DFT results

Within transition-state theory on optB88-vdW//r²SCAN+rVV10 (no better than guessing on published processes), the initial uptake of MoCl5 after the inhibitor butyl(dimethylamino)dimethylsilane (100 Pa; a full layer wherever it stays) on bare W(110) versus amorphous Si3N4 with surface densities of 4.3 nm⁻² NH2 and 4.3 nm⁻² NH (precursor at 10 Pa) (remark: r2SCAN+rVV10 missed its lab check on sticking probabilities; first steps on ideal surfaces, not a film's selectivity; one patch of a glass that a learned potential made; the slab has a lower form; this approach missed its lab check on selectivity; uptake on Si3N4 may be too high; uptake on W(110) is rough) is found to have a log10 of the uptake rate on W(110) over that on Si3N4 (250 °C) of 0.0, a log10 of the uptake rate on W(110) over that on Si3N4 (400 °C) of 0.0 and a log10 of the uptake rate on W(110) over that on Si3N4 (550 °C) of 0.4.